compound	symmetry	functional	remark	result
La2 Mo2 O7	Pnnm, No. 58	r2SCAN+U shifted to the HSE06 gap	-	calculated optical absorption onset relative to E_g 1.68 eV; absorption threshold for vertical transitions at α = 10 μm⁻¹ 3.04 eV; absorption coefficient at 589 nm from direct transitions 0.47 per μm; ideal solar cell efficiency η (thickness L = 0.5 μm, direct absorption) 12.8 %
Ag3 Mn1 O4	C2/m, No. 12	r2SCAN+U	-	mean Bader charge on silver atoms 0.72 e; mean Bader charge on manganese atoms 2.00 e; mean Bader charge on oxygen atoms -1.04 e
YScPtGa	Amm2	r2SCAN	-	reflectance at a wavelength of 450 nm 42 %; reflectance at a wavelength of 550 nm 55 %; reflectance at a wavelength of 633 nm 58 %; reflectance at a wavelength of 650 nm 58 %
Sc5MgZn6	Immm	r2SCAN	-	E_form -0.37 eV per atom
Mg1 Sr1 Zn10	Pmmm, No. 47	r2SCAN	-	volume per atom 17.1 Å3/atom
S3 Te1 Ti2	Pm, No. 6	r2SCAN+rVV10	-	volume-normalised absorption cross-section of a small spherical particle in water over 400–700 nm 16 μm²/μm³; volume-normalised absorption cross-section of a small spherical particle in water over 700–1350 nm 4.7 μm²/μm³
Cl1 Mo1 O4 Tm1	C2/m, No. 12	HSE06	4f levels left out	calculated band gap 3.74 eV
Ca1 Ga1 I3	C2/m, No. 12	r2SCAN+rVV10	-	V_zz at the Ca nucleus 0.51 ×10²¹ V/m²; η_Q(Ca) 0.12; Ca quadrupolar coupling magnitude 0.503 MHz; maximum calcium nuclear quadrupole resonance (NQR) frequency 0.108 MHz; V_zz at the Ga nucleus 1.00 ×10²¹ V/m²; η_Q(Ga) 0.39
SrCuScS3	Cmcm	r2SCAN	-	V_zz at the Sr nucleus 1.55 ×10²¹ V/m²; η_Q(Sr) 0.07; Sr quadrupolar coupling magnitude 11.4 MHz; maximum strontium nuclear quadrupole resonance (NQR) frequency 1.90 MHz; V_zz at the Cu nucleus 0.88 ×10²¹ V/m²; η_Q(Cu) 0.82
Ce1 Ir1 Si3	I4mm, No. 107	r2SCAN	-	elastic stiffness constant C11 222 GPa; elastic stiffness constant C12 70.0 GPa; elastic stiffness constant C13 84.2 GPa; elastic stiffness constant C33 244 GPa; elastic stiffness constant C44 68.7 GPa; elastic stiffness constant C66 68.8 GPa
Cs1 F6 Mo1 Sn1	Imma, No. 74	r2SCAN+U	-	electron effective mass for density of states calculations 1.0 m0; effective density of states for electrons at T = 300 K 2.6e+19 cm⁻³; energy separation to the next conduction band of the same spin 0.48 eV; valence-band hole effective mass 1.7 m0; density-of-states mass m_d* for holes 1.8 m0; VB effective density of states at 300 K 6.1e+19 cm⁻³
K2 O12 Ti1 W3	R-3m, No. 166	r2SCAN	-	m_e* 1.40 m0
Fe1 Ga1 Ir1 O6	P-31c, No. 163	r2SCAN+U	-	number of electrons in occupied 5d states per Ir atom 6.1; centroid of the occupied Ir 5d PDOS (E_VBM = 0) -4.92 eV; number of electrons in occupied 2p states per O atom 4.9; centroid of the occupied O 2p PDOS (E_VBM = 0) -3.46 eV
Ag2 Al10 Sr1	Fmmm, No. 69	r2SCAN	-	shear modulus G 34.1 GPa; E-modulus 89.0 GPa; Poisson ratio 0.31; mass density 4.03 g/cm^3; incompressibility K 76.3 GPa; A_U 0.27
C14H20O6	P-1, No. 2	r2SCAN+rVV10	-	calculated band gap 3.58 eV
Pt9 Ti1 Zr2	P4/mmm, No. 123	r2SCAN	-	DOS at E_F 0.15 per eV per atom